First-principles data

ordered Cd$_{0.125}$Zn$_{0.875}$Te (P3m1, #156); B1WC; calculated minimum vertical band gap 1.849 eV
Mo$_{8}$Ni (I4/mmm, #139); r2SCAN; elastic modulus C$_{33}$ 410.1 GPa; elastic modulus C$_{44}$ 79.95 GPa; Poisson's ratio (Voigt–Reuss–Hill average) 0.350; polycrystalline longitudinal elastic wave velocity v$_{l}$ 6.109 km/s; shear sound speed (polycrystalline) 2.933 km/s; Debye temperature from elastic constants 396.7 K
Mn$_{5}$Fe$_{2}$Ni$_{7}$ (P4/mmm, #123); HSE06; density of states within about 0.4 eV of the Fermi energy 0.166 states/eV per atom; spin polarization near E$_{F}$ 39.36 %; largest atomic spin magnetic moment 4.004 μB
C$_{6}$H$_{6}$IP (P2$_{1}$/m, #11), at 2 GPa; r2SCAN+D3(BJ); calculated minimum vertical band gap 2.940 eV
CrSb$_{2}$Se$_{6}$ (R3, #146); rev-vdW-DF2; atomic volume 26 Å³/atom
C$_{4}$H$_{20}$Cl$_{6}$Ir$_{2}$O$_{6}$ (P-1, #2), biaxially strained by +1.6% in the (001) plane, cell otherwise fixed; HSE06+D3(BJ); calculated band gap 3.7 eV
Cr$_{4}$Al$_{23}$ (P6$_{3}$/mmc, #194); HSE06; calculated band gap 0.0 eV
CaTl$_{2}$I$_{4}$ (C2/m, #12); EV93; effective mass of electrons 0.48 m₀